DFT results

| Compound | System | Method | Remark | Result |
|---|---|---|---|---|
| hydrogen-terminated Si(111) surface | neutral Sb atom on Si's site, 1.15 nm² supercell | rev-vdW-DF2//r2SCAN+rVV10 | r2SCAN+rVV10 missed its lab check | segregation energy from the eighth atomic layer to the top atomic layer (negative if favourable) 0.44 eV; segregation energy from the eighth atomic layer to the second atomic layer (negative if favourable) 0.11 eV; segregation energy from the eighth atomic layer to the third atomic layer (negative if favourable) 0.03 eV; segregation energy from the eighth atomic layer to the fourth atomic layer (negative if favourable) 0.02 eV; segregation energy from the eighth atomic layer to the top atomic layer, with that site's H gone to the gas as ½ H2 (negative if favourable) -0.99 eV |
| hydrogen-terminated Si(111) surface | neutral Bi atom on Si's site, 1.15 nm² supercell | RPBE//r2SCAN+rVV10 | r2SCAN+rVV10 missed its lab check | segregation energy from the eighth atomic layer to the top atomic layer (negative if favourable) 0.49 eV; segregation energy from the eighth atomic layer to the second atomic layer (negative if favourable) 0.10 eV; segregation energy from the eighth atomic layer to the third atomic layer (negative if favourable) -0.02 eV; segregation energy from the eighth atomic layer to the fourth atomic layer (negative if favourable) 0.00 eV; segregation energy from the eighth atomic layer to the top atomic layer, with that site's H gone to the gas as ½ H2 (negative if favourable) -1.56 eV |
| hydrogen-terminated Si(111) surface | neutral Ge atom on Si's site, 1.15 nm² supercell | r2SCAN+rVV10 | this method missed its lab check | segregation energy from the eighth atomic layer to the top atomic layer (negative if favourable) 0.12 eV; segregation energy from the eighth atomic layer to the second atomic layer (negative if favourable) 0.00 eV; segregation energy from the eighth atomic layer to the third atomic layer (negative if favourable) 0.00 eV; segregation energy from the eighth atomic layer to the fourth atomic layer (negative if favourable) 0.00 eV |